DFT results

Within r2SCAN, the (110) surface of TaPt4 [I4/m] (13.3 Å film) is found to have a density of states within about 0.2 eV of the Fermi energy of 0.916 states/eV per atom.

Within LDA, the (110) surface of Zr3Fe2Ir [P4/mmm] (6.8 Å film) is found to have a density of states within about 0.2 eV of the Fermi energy of 1.331 states/eV per atom, a spin polarization near E<sub>F</sub> of -45.02 % and a max. atomic spin moment m<sub>s</sub> of 1.550 μB.

Within LDA, HfFePtAl [F-43m] is found to have a density of states within about 0.2 eV of the Fermi energy of 0.422 states/eV per atom, an avg. Fermi velocity v<sub>F</sub> of 3.880 10⁵ m/s, a spin polarization near E<sub>F</sub> of 64.70 % and a max. atomic spin moment m<sub>s</sub> of 0.951 μB.

Within HSEsol+SOC, CoNi<sub>2</sub>Sn<sub>4</sub> [C2/m] is found to have a density of states within about 0.2 eV of the Fermi energy of 0.370 states/eV per atom.